compound & space group & case & functional & remark & result \\
\hline
additional Ti atom in F-doped silica glass (SiOF) with 7% F & - & charge +2, Fermi level at mid-gap, mean over cells' lowest sites & DFT-r2SCAN & not checked against measurements; the glass is a bond-switching model & solution energy (against bulk Ti) 1.42 eV; solution energy (against a free Ti atom) -3.23 eV \\
GaAs & F-43m, cubic & Cr substituting for Ga at the Ga-core 60° perfect dislocation, Burgers vector 1/2⟨110⟩, line along ⟨110⟩, glide plane (111), core structure: glide set, with a 5/7 ring and a single period, one defect per 16.0 Å of line & HSE06 on r2SCAN geometries & the same calculation in r2SCAN missed its lab check in Si; includes the potential of a charged line, which depends on the cell & binding energy to the dislocation (positive if they attract, charge -1) 0.89 eV \\
decomposition of adsorbed SiHCl3 to adsorbed SiCl3 and adsorbed H on silicon-terminated Mo3Si(110) with 8.9 preadsorbed silicon atoms per square nanometer & - & 1.35 nm² cell & harmonic transition-state theory on RPBE//rev-vdW-DF2 & may be too fast, as any rise to the separated fragments isn't counted; the reactant is unbound in this method, so this means little & log10 of the forward rate constant in s⁻¹ (200 °C) 2.9; log10 of the forward rate constant in s⁻¹ (300 °C) 4.5; log10 of the forward rate constant in s⁻¹ (400 °C) 5.6 \\
(111)-oriented SrZrO3/BaZrO3 perovskite superlattice & - & 3 and 1 cation planes in turn, stress-free, space group P21, pseudocubic axes a ≤ b ≤ c, single domain at 0 K and fixed strain & DFT (LDA) & not checked against measurements; the cell is polar, so this may be a frozen ferroelectric's response & permittivity between fields of ±1 MV/cm (normal to the layers) 37.1; polarization induced by 1 MV/cm (normal to the layers) 3.20 μC/cm²; energy density stored at 1 MV/cm (normal to the layers) 1.59 J/cm³ \\
atomic boron adsorbed on the Si–Ti-terminated (0001) surface of Ti5Si3 & - & 2.1 B atoms/nm², most stable site & rev-vdW-DF2 & - & vibrational frequency of B in the fixed host (lowest of three modes) 400 cm⁻¹; vibrational frequency of B in the fixed host (middle of three modes) 473 cm⁻¹; vibrational frequency of B in the fixed host (highest of three modes) 609 cm⁻¹ \\
a-In–Ga–Zn–O with cation ratio In:Ga:Zn = 4:2:3 & - & In atom (bonded to 6 O; 3.75 Å from the defect) at interstitial H (charge +1; as a hydroxyl; nearest metals In at 2.6 Å, In at 2.7 Å, In at 2.8 Å, In at 2.9 Å and Ga at 3.1 Å) & LAK on r2SCAN geometries & such values missed their lab check, which had only other elements; a learned potential made the glass & quadrupole coupling C_Q of ¹¹⁵In 218 MHz \\
third transition state for Si–Ge bond cleavage in Si(OH)2F-GeH3 (SiGe cluster model) by HF in water & - & 3 further explicit waters, etchant at 1 mol/L, associative path; at this point: 2 H transfers & ωB97M-V/SMD//B3LYP-D4 & - & intrinsic atomic orbital charge on the central Si 2.05 e; intrinsic atomic orbital charge on the leaving Ge -0.20 e \\
rutile GeO2 & P42/mnm & Cd on Ge's site, charge 0, spin 1, about D2h symmetry, nucleus: Ge with 6 O at 1.84 to 1.91 Å, 3.48 Å from the atom with the most spin, mean of 4 alike & PBEsol on HSE06 geometries & not a gapped ground state in this method & quadrupole coupling eQVzz/h of ⁷³Ge 25.1 MHz; net spin on the atom (in its Voronoi cell) 0.001 electrons \\